Simulation summary

Within r2SCAN+D3(BJ), Mg3Zn4S7 in No. 160 is found to have an effective mass of electrons of 0.23 m0.
Within PBEsol, LiAsSe2 in R3m is found to have an effective mass of electrons of 0.16 m0.
Within PBEsol, YLu3C2F4 in No. 8 (remark: doubtful) is found to have an effective mass of electrons of 0.53 m0.
HfMo2O8 (hafnium molybdate) in No. 164 was studied in vdW-DF2, where its effective mass of electrons equals 0.97 m0.
Within LDA, KBiSe2 in No. 160 is found to have an effective mass of electrons of 0.16 m0.
Within rMS-RPBEl, NaAlSe2O8 in No. 12 is found to have an effective mass of electrons of 0.62 m0.
Within LDA, Ga2AlAs3 in No. 20 is found to have an effective mass of electrons of 0.06 m0.
Cu3AgBr4 in No. 215 was studied in PBEsol, where its effective mass of electrons equals 0.11 m0.
Within vdW-DF-C09, Cs2MgIBr3 in No. 71 is found to have an effective mass of electrons of 0.39 m0.
Pb5SeTe4 in R-3m was studied in r2SCAN (remark: doubtful), where its effective mass of electrons equals 0.17 m0.
Within PBEsol, Cs2HgSnTe4 in No. 121 is found to have an effective mass of electrons of 0.29 m0.
Within LAK, Li2YScI8 in C2/m (remark: doubtful) is found to have an effective mass of electrons of 1.10 m0.
Within r2SCAN, CsClF6 in No. 166 (remark: doubtful) is found to have an effective mass of electrons of 2.42 m0.
Within OFR2, BaMgC2O6 in No. 148 is found to have an effective mass of electrons of 1.10 m0.
CsBeP in No. 129 was studied in PBEsol, where its effective mass of electrons equals 0.22 m0.
MgGeS2 in No. 166 was studied in GLLB-SC (remark: doubtful), where its effective mass of electrons equals 0.34 m0.
Within LDA, AlPSiSe in P3m1 (remark: doubtful) is found to have an effective mass of electrons of 0.33 m0.
Ba2MgO2Cl2 in No. 12 was studied in r2SCAN, where its effective mass of electrons equals 0.40 m0.
RbYIn2I6 in No. 146 was studied in PBEsol (remark: doubtful), where its effective mass of electrons equals 1.76 m0.
Within MS0, Cs2LiAg3F6 in No. 5 is found to have an effective mass of electrons of 0.54 m0.
Within rVV10, InSbSTe2 in C2/m (remark: doubtful: the gap is so narrow that the bands may be inverted) is found to have an effective mass of electrons of 0.26 m0.
Within r2SCAN, Cu2InGaO4 in No. 12 is found to have an effective mass of electrons of 0.48 m0.
Within r2SCAN, Na2SrPbBr6 in No. 146 is found to have an effective mass of electrons of 1.17 m0.
Within PBEsol, Sr3Ca2Bi2O2 in No. 115 is found to have an effective mass of electrons of 0.17 m0.
HfZr2S4Se2 in No. 164 was studied in optB88-vdW, where its effective mass of electrons equals 0.55 m0.
BaNiZnCl6 in P312 was studied in PBEsol, where its effective mass of electrons equals 3.61 m0.
BaSrBiInS5 in No. 36 was studied in SG4, where its effective mass of electrons equals 0.28 m0.
Within r2SCAN, Cd4SSeTe2 in No. 121 is found to have an effective mass of electrons of 0.10 m0.
Cs2KIrBr6 in No. 225 was studied in AM05, where its effective mass of electrons equals 0.61 m0.
CsHSe in No. 11 was studied in r2SCAN+D3(BJ)-ATM, where its effective mass of electrons equals 0.38 m0.
Within GFN1-xTB (tight binding), B5N4As in No. 82 is found to have an effective mass of electrons of 0.69 m0.
Li2TiI6 in No. 148 was studied in r2SCAN+D3(BJ) (remark: doubtful), where its effective mass of electrons equals 1.86 m0.